Zr6Al2P [P-62m, no. 189] by AM05 -> near-Fermi-level density of states (DOS, window half-width ≈ 0.4 eV) 1.030 states/eV per atom
PtNi3Ge2 [P4mm, no. 99], Ga atom occupying a Ge lattice site (next to 5 Ni and 4 Pt), 1 out of 8 by r²SCAN -> near-Fermi-level density of states (DOS, window half-width ≈ 0.4 eV) 0.263 states/eV per atom